Calculated properties

According to PBEsol, ordered MgAl0.5In1.5Se4 in #166 has an electron band mass of 0.11 m0.